polar Pca2₁ phase of Hf0.5Zr0.5O2 with 12.5 cat.% Sc and compensating vacancies on 3.12% of O sites, on a (111) polar-phase template at 0% epitaxial strain, in its own energetically favored orientation, one Hf14Zr14Sc4O62 quasirandom configuration by r2SCAN+rVV10 => ECN of Sc 6.2, average first-shell bond length of Sc 2.137 Å, ECN of Hf 6.6, average first-shell bond length of Hf 2.127 Å, ECN of Zr 6.5, average first-shell bond length of Zr 2.139 Å